DFT results

Formula & System & Theory & Remark & Arrhenius activation energy of the gaseous product's desorption step, 250 °C [eV] & log10(A$_{des}$ / s⁻¹) for the gaseous product at 250 °C & 250 °C desorption rate constant of the gaseous product, as log10(k/s⁻¹) \\
\hline
a-SiO$_{2}$ with a surface OH coverage of 4.1 per nm² & reaction C5H15N2Si* + H* → CH4 + C4H12N2Si* at a full inhibitor layer of tris(dimethylamino)(methyl)silane (bound by SiMe(NMe2)3 + H* → SiC5H15N2* + C2H7N; 1.4 per nm²), 1.45 nm² cell & transition-state theory on r2SCAN+rVV10 & this method missed its lab check on layers' densities and losses; one patch of a glass that a learned potential made; the slab has a lower form & 0.05 & 12.3 & 11.8 \\